DFT results

Formula; Space group; System; Method; Remark; Result
fluorite calcium difluoride; -; C(i); DD-RSH-CAM; "a lower state may be missing; the guest may have taken a host atom's site; this method missed its lab check"; highest stable defect charge state 4 e
3R-molybdenum(IV) sulfide; -; Hf(Mo); DD-RSH-CAM; a further charge may be stable; "highest stable defect charge state 0.00 e; lowest thermodynamically stable charge state -2 e"
zincblende indium(III) phosphide; -; Be(In); DD-RSH-CAM; this method missed its lab check; "highest stable defect charge state 0.00 e; lowest thermodynamically stable charge state -1 e"
monoclinic zirconium oxide; P21/c; H(O), 4e site, 3 Zr + 1 O neighbors, mean distance 2.21 Å; HSE06 hybrid DFT; this method missed its lab check; "highest stable defect charge state 1 e; lowest thermodynamically stable charge state -1 e"
IGZO; R3m; Si(Zn); HSE06 hybrid DFT; a further charge may be stable; "highest stable defect charge state 2 e; lowest thermodynamically stable charge state 0.00 e"
α-germanium monotelluride; -; Ir(Ge); HSE06 hybrid DFT; "a further charge may be stable; this method missed its lab check"; "highest stable defect charge state 1 e; lowest thermodynamically stable charge state -3 e"
zincblende indium(III) antimonide; F-43m; P(i); r2SCAN+rVV10 with HSE06 band edges; "a lower state may be missing; this method missed its lab check"; "highest stable defect charge state 1 e; lowest thermodynamically stable charge state 0.00 e"
α-SnO; P4/nmm; Bi on Sn's site; HSE06 hybrid DFT; this method missed its lab check; "highest stable defect charge state 1 e; lowest thermodynamically stable charge state 0.00 e"
diamond (carbon); -; Bi(C); HSE06 hybrid DFT; this method missed its lab check; highest stable defect charge state 1 e
4H-SiC; P63mc; Mn on Si's site, on the 2a site with 4 C neighbours at a mean 1.88 Å; DD-RSH-CAM; this method missed its lab check; "highest stable defect charge state 1 e; lowest thermodynamically stable charge state -2 e"
wurtzite CdSe; P63mc; interstitial O; r2SCAN+rVV10 with HSE06 band edges; a lower state may be missing; "highest stable defect charge state 1 e; lowest thermodynamically stable charge state 0.00 e"
wurtzite indium(III) nitride; -; O(i); HSE06 hybrid DFT; "a charge may not be stable; a lower state may be missing; a further charge may be stable; this method missed its lab check"; highest stable defect charge state 2 e
AlSb; F-43m; N on Sb's site; DD-RSH-CAM; -; highest stable defect charge state 0.00 e
GaAl7N8 (gallium aluminum nitride); Cm; H(i), atomically ordered alloy; r2SCAN with HSE06 band edges; a lower state may be missing; "highest stable defect charge state 1 e; lowest thermodynamically stable charge state -1 e"
periclase (magnesia); -; As(Mg); HSE06 hybrid DFT; -; "highest stable defect charge state 3 e; lowest thermodynamically stable charge state -3 e"
rutile (titania); -; Ga(Ti); HSE06 hybrid DFT; "a further charge may be stable; not checked against measurements"; "highest stable defect charge state 1 e; lowest thermodynamically stable charge state -1 e"
c-indium sesquioxide; -; Mn(In), Wyckoff 24d, CN = 6 (O), d_avg = 2.19 Å; r2SCAN with HSE06 band edges; "a further charge may be stable; the carriers may be the host's own; a charge may not be stable; this method missed its lab check"; highest stable defect charge state 2 e
ZB indium(III) arsenide; -; Si(As); r2SCAN+rVV10 with HSE06 band edges; this method missed its lab check; "highest stable defect charge state 0.00 e; lowest thermodynamically stable charge state -1 e"
GeSi3; P-4m2; Cu on Ge's site, an ordered alloy; HSE06 hybrid DFT; "a further charge may be stable; this method missed its lab check"; highest stable defect charge state 0.00 e
ScAl7N8 (scandium aluminum nitride); Cm; Mo(Sc), atomically ordered alloy; DD-RSH-CAM; -; highest stable defect charge state 3 e
rutile GeO2; P42/mnm; P on O's site; HSE06 hybrid DFT; "a further charge may be stable; not checked against measurements"; "highest stable defect charge state 5 e; lowest thermodynamically stable charge state -1 e"
ferroelectric orthorhombic hafnium dioxide; -; Ag(Hf); r2SCAN with HSE06 band edges; "the carriers may be the host's own; a charge may not be stable"; highest stable defect charge state 1 e
Ge on In's site beside a vacancy of Se in free-standing monolayer InSe; -; -; HSE06 hybrid DFT; -; "most positive thermodynamically stable charge 1 e; minimum stable charge state -1 e"
wurtzite AlN; P63mc; As on N's site; r2SCAN with HSE06 band edges; "a further charge may be stable; a charge may not be stable"; highest stable defect charge state 6 e